Simulation summary

Q: What does r2SCAN meta-GGA give for Al3Fe6GaRe6 (Fmm2)?
A: The average distance d_avg from Al to the 14 nearest atoms is 2.770 Å.